{"compound": "atomic N on the Si/Ti-terminated C54-TiSi2(131) surface", "system": "axes a < b < c, 1.4 N atoms/nm², most stable site", "method": "rev-vdW-DF2", "largest host-lattice atomic displacement u_max [Å]": 0.21, "energy cost of distorting the host lattice [eV]": 0.30}
{"compound": "vapor-phase conversion of W(CH3)3F3 and Al(CH3)3 into W(CH3)4F2 and Al(CH3)2F by exchange of ligands", "method": "ωB97X-D3(BJ)", "entropy of the singlet transition state for step 2 of 2 relative to the separated reactants at 298 K and 1 bar [J/(mol K)]": -207.2, "ZPE contribution to ΔH‡ referenced to infinitely separated reactants (singlet channel, step 2 of 2) [kJ/mol]": 9.5}